Computed values

formula & symmetry & method & remark & energy of mixing from ScInO3 and ScYO3 in the R32 structure [meV/atom] \\
\hline
Sc2YInO6 & R3 & PBE0 & doubtful: it includes the strain energy of another functional's geometry & -2.928 \\